{"formula": "gas-phase silylation Ir(Me-amd)(CO)2 + Si2H6 → Ir(SiH3)(CO)2 + SiH3N(C(CH3)(NCH3))(CH3)", "case": "Me-amd: N,N'-dimethylacetamidinate", "xc": "ωB97M-V//ωB97X-D3(BJ)", "remark": "not checked against measurements", "enthalpy change at 298 K from the separated reactants to the singlet activated complex of step 2 of 2 [kJ/mol]": 0.7}
{"formula": "Al(acac)(CH3)2 adsorbed on Cu(111)", "case": "acac: acetylacetonate", "xc": "RPBE//rev-vdW-DF2", "remark": "the same calculation in rev-vdW-DF2 missed its lab check", "ΔE_ads (negative for stable adsorption) [eV]": 0.38, "formation energy referenced to solid Al and gas-phase CH4, H2O and H2 [eV]": 6.17}
{"formula": "amorphous In-Ga mixed oxide with a molar In-to-Ga ratio of 1:5", "case": "Ga atom (bonded to 5 O at 1.90 to 1.98 Å), quenched structure 5, no defects", "xc": "r2SCAN with semicore states", "remark": "such values missed their lab check; a learned potential made the glass", "⁷¹Ga QCC (C_Q) [MHz]": -12.6}
{"formula": "ZrO2 in the tetragonal P42/nmc structure with 3.12% N and 3.12% H on the anion sublattice", "case": "fully relaxed Zr32O60N2H2 supercell", "xc": "DFT-LDA", "remark": "the same calculation in r2SCAN+rVV10 missed its lab check", "energy referenced to the polar Pca21 structure [meV per formula unit]": 0.6}
{"formula": "regular Si-Si bond near the Si4O5N2/Si(001) interface", "case": "1.0 Å into the Si from interface 1, total charge 0, reaction: Si-Si + H2S → Si-SH + H-Si", "xc": "r2SCAN+rVV10 + transition-state theory with a kT/h prefactor", "remark": "one path at one site in one model; not checked against measurements", "log10 of the forward rate constant (s⁻¹) from the ZPE-corrected barrier at 125 °C": -6.2, "log10 of the forward rate constant (s⁻¹) from the ZPE-corrected barrier at 400 °C": 1.9, "log10 kr (s⁻¹, ZPE-corrected, T = 125 °C)": 1.6, "log10 kr (s⁻¹, ZPE-corrected, T = 400 °C)": 6.5}
{"formula": "amorphous In-Zn mixed oxide with a molar In-to-Zn ratio of 5:1", "case": "In atom (bonded to 6 O; 3.32 Å from the defect) at interstitial H (charge -1; as H on metal; nearest metals Zn at 1.7 Å, In at 2.0 Å, Zn at 2.5 Å, Zn at 3.2 Å and In at 3.3 Å)", "xc": "HSE06 on r2SCAN geometries", "remark": "such values missed their lab check, which had only other elements; a learned potential made the glass; usually not the lowest form at this charge", "¹¹⁵In NMR quadrupolar coupling parameter C_Q [MHz]": 128}
{"formula": "reaction Cu(iPr-amd)* → Cu(CH3CH(CH2)NC(CH3)NCH(CH3)CH3)* + H* on Al-terminated θ-CuAl2(001) precovered with 5.5 C2H5 per nm²", "case": "1.83 nm² cell, iPr-amd: N,N'-diisopropylacetamidinate", "xc": "harmonic transition-state theory on rev-vdW-DF2", "remark": "this method missed its lab check on clean surfaces' barriers; the surface itself rearranges; the layer rearranges into a higher form than its reference, and a lower one may exist; may be too fast, as any rise to the separated fragments isn't counted", "log10 γ (reaction probability per gas-phase collision with the surface, no blocking by the layer, 300 °C)": -6.3}
{"formula": "anatase O2Ti", "case": "V_Ti defect, overall spin moment 1 μB when the defect charge is -3, 0 μB when it is -4", "xc": "HSE", "remark": "one charge is never the lowest (negative U); such energies were too low in their lab check", "classical (Franck-Condon) emission energy for radiative electron capture at charge -3 [eV]": 0.88}